DFT results

The reaction HI(g) → I(surface) + 1/2 H2(g) on initially bare NiSi(010), in the setting Pnma, whose b is the shortest axis, after adsorbing 7.1 I per nm² (1.13 nm² cell) was studied in r2SCAN+rVV10 (remark: not checked against measurements; a rebuilt layer, which a real surface needn't reach; the starting surface has a lower form), where its mean reaction energy (from zero up to this coverage) equals -1.53 eV.